Computed values

Q: What does r²SCAN+SOC give for Ti₂W(110) (space group I4/mmm, #139) (13.5 Å thin film)?
A: The density of states within about 0.2 eV of the Fermi level is 1.483 states/eV per atom.

Q: What does DFT (PBEsol) give for Zr₂CuSi₄(001) (space group Cmcm, #63) (7.3 Å thin film)?
A: The work function is 4.34 eV.

Task: estimate the mBEEF result for BaAsP₂ (space group P1̄, #2).
Answer: hole mass (harmonic mean over directions) 0.886 m_e and energy of mixing from BaP3 and BaAs3 in the C2/m structure 15.72 meV/atom

Q: What does HSE06+D3 give for a sheet of Mo2SeS3 (space group Pm) (2 layers) (remark: doubtful)?
A: The electron affinity is 4.51 eV.

Task: estimate the DFT (PBEsol) result for Pb at the In position (Pb_{In}) (site 3 of 4) in AgIn₄Bi (space group Pm, #6) (x_Pb = 6.25%).
Answer: density of states within about 0.4 eV of the Fermi level 0.409 states/eV per atom

Q: What does MACE-MPA-0 (machine-learned potential) give for Ge₃O₄ (space group Pbam, #55) (remark: doubtful: it relaxed to a cell whose proportions differ from the given one's by over 8%)?
A: The formation energy is -1.46 eV per atom.

Q: What does rVV10 give for Ru at the Ga position (Ru_{Ga}) in β-gallium monoselenide (1/16 substitution)?
A: The calculated gap between filled and empty levels is 0.000 eV.

Q: What does HSE06 hybrid DFT give for neutral Ge on the Sn site (Ge_{Sn}) in Cd₄SnGeO₈ (space group F4̄3m, #216) (56-atom supercell)?
A: The calculated widest gap near the Fermi level is 2.023 eV and the calculated gap between filled and empty levels is 2.023 eV.